Simulation summary

Within PBEsol, S on the Cu site at the metastable symmetric Σ5 [001] tilt boundary with (310) boundary plane in θ-CuAl₂ (area per solute atom of 0.91 nm²) (remark: not checked against measurements; the solute relaxes over 1 Å off that site) is found to have a segregation energy from a substitutional site in bulk CuAl2 (negative if bound) (most stable site) of -1.29 eV.